DFT results

| compound | space group | system | theory | remark | result |
|---|---|---|---|---|---|
| monoclinic HfO2 | P21/c | Lu on Hf's site next to N on O's site | HSE06 | the host may rearrange around Lu_Hf–N_O(+4) | net spin moment at charge +4 0 Bohr magnetons |
| alpha-quartz SiO$_{2}$ | No. 154 | pair made of S incorporated on the O sublattice and an interstitial Li atom ($\mathrm{S_{O}}$–$\mathrm{Li_{i}}$) | HSE06 | S_O–Li_i(+1) is lower with its parts further apart | net spin moment at charge +1 0 Bohr magnetons |